Simulation summary

DFT-r2SCAN run on orthorhombic Cs2P2Pt (Cmcm, No. 63) (remark: doubtful) finished: hole mass (harmonic mean over directions) = 0.773 m_e
vdW-DF-C09 run on trigonal Hf3S5Te (P31m, No. 157) finished: hole mass (harmonic mean over directions) = 0.498 m_e